Calculated properties

1. MnCu2SiS4 (space group #121), (100) surface plane, d_slab = 5.3 Å: WC computed electronic band gap 0.96 eV
2. KGeTe3 (space group #2), (001) surface plane, d_slab = 13.0 Å: r2SCAN computed electronic band gap 0.70 eV
3. Ga4Ti2Sc (space group #139), (101) surface plane, d_slab = 16.6 Å: HISS computed electronic band gap 0.00 eV
4. Y3GeTe2 (space group P-3m1), (10-10) surface, 11.0 Å film: r²SCAN+SOC computed electronic band gap 0.00 eV
5. Ag5Sn (space group Cmmm), (100) surface, 6.3 Å film: EV93 computed electronic band gap 0.00 eV
6. GaAg2BO4 (space group #82), (100) surface plane, d_slab = 7.3 Å: HSE06 computed electronic band gap 2.36 eV
7. Al4GaPt (space group #141), (110) surface plane, d_slab = 4.2 Å: HSE06 computed electronic band gap 0.00 eV
8. Al12Nb5Ti6Ta (space group #107): BEEF-vdW computed electronic band gap 0.00 eV